Calculated properties

We ran r²SCAN+rVV10 on the (121) face of monoclinic NaSbBr4 in P2/c, monoclinic and found that its surface formation energy is 0.19 J/m2.

When tetragonal intermetallic MgNbPt2 in P4/mmm, tetragonal is calculated with r2SCAN meta-GGA, the shear modulus G is 97 GPa and the Young's modulus is 245 GPa.